Simulation summary

compound; case; theory; minimum nonbonded Bi(ads)···O(surf) distance [Å]; largest adsorption-induced change in Bi-C bond length [Å]
BiMe3 adsorbed on hydroxylated α-Al2O3(0001), with 15.3 bridging OH per nm²; coverage 0.73 per nm², intact; r2SCAN+rVV10; 3.24; 0.014